DFT results

zinc-blende InAs, zirconium incorporated on the indium sublattice, charge state +1 by r2SCAN meta-GGA => interatomic separation r(Zr-As) for the 4 As atoms closest to Zr 2.62 angstrom